As measured, MgI2 (P-3m1) has a density of 4.43 g/cm³ (298 K) and a cohesive energy of 180 kcal/mol, or 2.602 eV per atom. Within r2SCAN meta-GGA, magnesium diiodide (MgI2) [I-42d] (spin-restricted) is found to have a density of 3.58 g/cm³ and a cohesive energy of 2.59 eV/atom. Fe3Tl3O2Cl8 [Fmm2] was studied in r²SCAN+U+rVV10, where its density equals 4.47 g/cm³ and its energy above competing phases equals 69 meV/atom. LuCsF4 [Fmmm] was studied in the learned potential PET-MAD, at its own relaxed structure and not DFT's, where its volume, as a learned potential alone relaxes it equals 17.61 Å³ per atom, its formation energy, as a learned potential alone relaxes it equals -3.923 eV per atom and its energy above rivals, as a learned potential alone relaxes it equals 29 meV per atom. Within r2SCAN meta-GGA, SnFe7 [Im-3m] is found to have a magnetic moment of 2.28 μB per atom.